DFT results

BaPbSi2O6 (Cmcm, orthorhombic)
functional: DD-RSH-CAM with spin-orbit coupling
calculated E_g^dir − E_g (DD-RSH-CAM): 0.29 eV

GaSb-I
functional: DD-RSH-CAM with spin-orbit coupling
calculated E_g^dir − E_g (DD-RSH-CAM): 0.00 eV

Y(SH)2Cl (P21/m, monoclinic)
functional: DD-RSH-CAM with spin-orbit coupling
calculated E_g^dir − E_g (DD-RSH-CAM): 0.00 eV

MgBe2N2 (P-3m1, trigonal)
functional: DD-RSH-CAM
calculated E_g^dir − E_g (DD-RSH-CAM): 1.05 eV